Computed values

HSE06 gives Y$_{2}$Zr$_{2}$O$_{7}$ pyrochlore (+3.6% uniaxial strain along [001]) a density ρ of 5.364 g/cm^3, a mean nearest-neighbour (NN) spacing of 2.138 angstrom, a shortest bond length from Y to its first coordination sphere of 2.282 angstrom, a largest Y–ligand distance in the first coordination shell of 2.526 angstrom and an average lateral strain of -0.826 %. PBEsol predicts that ZrGe in Pnma (-0.75% biaxial strain in the (001) plane) has an electronic density of states near the Fermi level (within about 0.2 eV) of 0.232 states/eV per atom, a strain energy of 2.016 meV/atom and an average in-plane stress (tensile positive) of -2.182 GPa.